Calculated properties

Crystal; Space group; Theory; Formation energy [eV per atom]
NaInCl2F2; P2/c; r2SCAN+rVV10; -2.3
rhenium tetrachloride; I4/mmm; r2SCAN+rVV10; -0.6
CuCr2Se2SCl; P4_1; r2SCAN; -0.9
YScCl3 (yttrium scandium chloride); C2/m; r2SCAN+rVV10; -2.1